DFT results

Within PBEsol on HSE06 geometries, N on O's site next to Zr on La's site in hexagonal La2O3 in P-3m1 (charge +1, spin 1/2, on the O site with 6 La at a mean 2.73 Å, about C1 symmetry, nucleus: La with 7 O at 2.35 to 2.79 Å, 4.85 Å from the atom with the most spin) (remark: this charge is never the stable one; the isotropic part lacks core polarization) is found to have an isotropic ¹³⁹La hyperfine coupling a of 12.0 MHz and an axial ¹³⁹La hyperfine coupling b (A∥ = a + 2b) of 2.59 MHz.